Computed values

rhombohedral LaAlO3 in R-3c, No. 167, antimony-for-aluminum substitution (SbAl), charge 0, atom: O with 1 Al at 1.88 Å, 1 Sb at 2.08 Å and 4 La at 2.50 to 3.02 Å, 2.1 Å from the defect
functional: HSE06 ΔSCF on r²SCAN geometries
remark: such values missed their lab check
core-level O 1s binding-energy shift (relative to the perfect crystal): 0.08 eV

HfZrO4 in Pc, No. 7, yttrium–aluminum defect pair (YHf–AlZr), polar orthorhombic phase, Hf and Zr in alternate (001) planes, charge 0, atom: O with 1 O at 1.51 Å, 1 Al at 2.08 Å, 1 Zr at 2.18 Å and 1 Y at 2.39 Å, 2.1 Å from the defect
functional: HSE06 ΔSCF on r²SCAN geometries
remark: such values missed their lab check
core-level O 1s binding-energy shift (relative to the same site in the perfect crystal): 2.81 eV
core-level O 1s binding-energy shift (relative to the mean over O's sites in the perfect crystal): 2.57 eV

amorphous In-Ga mixed oxide with a molar In-to-Ga ratio of 3:1, O atom (neighbours Ga at 1.92 Å (which has 4 O), In at 2.21 Å (5 O), In at 2.32 Å (5 O), In at 2.48 Å (6 O); 3.15 Å from the defect) at an O vacancy holding one H (charge +1; as H on metal; the missing O was bonded to 2 In and 2 Ga; nearest metals Ga at 1.9 Å, In at 2.3 Å, Ga at 2.4 Å, In at 2.5 Å and Ga at 3.4 Å)
functional: r²SCAN ΔSCF
remark: not checked against measurements; a learned potential made the glass; the structure isn't a minimum in HSE06; includes a lasting rearrangement of the glass; without the cell's charged background, about 0.2 eV higher per unit of positive charge
core-level O 1s binding-energy shift (relative to its element's mean in the defect-free film): 0.82 eV

In-Ga-Zn oxide (amorphous, 1:1:4 metal atomic ratio), O atom (neighbours Ga at 1.85 Å (which has 4 O), Zn at 1.97 Å (3 O), In at 2.10 Å (5 O); 2.73 Å from the defect) at an O vacancy holding one H (charge +1; as H on metal; the missing O was bonded to 1 In and 2 Zn; nearest metals Zn at 1.7 Å, Zn at 1.7 Å, Zn at 2.8 Å, In at 3.0 Å and In at 3.3 Å)
functional: r²SCAN ΔSCF
remark: not checked against measurements; a learned potential made the glass; includes a lasting rearrangement of the glass; without the cell's charged background, about 0.2 eV higher per unit of positive charge
core-level O 1s binding-energy shift (relative to its element's mean in the defect-free film): -0.46 eV

amorphous In-Ga oxide (In:Ga = 1:5), O atom (neighbours Ga at 1.85 Å (which has 4 O), Ga at 1.91 Å (5 O), In at 2.10 Å (5 O); 3.71 Å from the defect) at an O vacancy holding one H (charge -1; as H on metal; the missing O was bonded to 1 In and 2 Ga; nearest metals Ga at 1.7 Å, In at 1.8 Å, Ga at 2.2 Å, Ga at 3.2 Å and Ga at 3.3 Å)
functional: HSE06 ΔSCF on r²SCAN geometries
remark: not checked against measurements; a learned potential made the glass; metals trap two of the electrons, and in HSE06 such forms are almost never as stable as charge +1; without the cell's charged background, about 0.2 eV higher per unit of positive charge
core-level O 1s binding-energy shift (relative to its element's mean in the defect-free film): -0.20 eV

β-Ga2O3, indium–aluminum defect pair (InGa–AlGa), charge 0, on the Ga site with 6 O at 1.94 to 2.07 Å, atom: O with 1 Ga at 1.83 Å, 1 Al at 1.86 Å and 1 In at 2.10 Å, 1.9 Å from the defect
functional: HSE06 ΔSCF on r²SCAN geometries
remark: such values missed their lab check
core-level O 1s binding-energy shift (relative to the same site in the perfect crystal): -0.15 eV
core-level O 1s binding-energy shift (relative to the mean over O's sites in the perfect crystal): -0.38 eV

a-HfO2/a-In2O3 stack, O atom (bonded to 4 In at 2.08 to 2.31 Å; 2.1 Å from the defect's centre; 3.2 Å into the amorphous In2O3 from the interface) at an O vacancy (charge +2; 1.3 Å into the amorphous In2O3 from the interface) in a stack
functional: PBEsol ΔSCF on HSE06 geometries
remark: atoms' shifts narrowly missed their lab check; one small model of the interface; includes a wider rearrangement of the stack
core-level O 1s binding-energy shift (relative to the mean line inside the amorphous In2O3 without the defect): 0.22 eV
initial-state part of the O 1s shift (relative to the mean line inside the amorphous In2O3 without the defect): 0.29 eV
final-state (screening) part of the O 1s shift (relative to the mean line inside the amorphous In2O3 without the defect): -0.07 eV

amorphous Ga-Zn mixed oxide with a molar Ga-to-Zn ratio of 1:2, O atom (neighbours Ga at 1.88 Å (which has 4 O), Zn at 1.98 Å (4 O), Zn at 2.00 Å (4 O), Zn at 2.04 Å (4 O)), quenched structure 6, no defects
functional: HSE06 ΔSCF on r²SCAN geometries
remark: not checked against measurements; a learned potential made the glass
core-level O 1s binding-energy shift (relative to its element's mean in the defect-free film): 0.88 eV